- Ni₂Pd₄Ge₃ (space group #38): DFT-r2SCAN formation enthalpy -0.44 eV per atom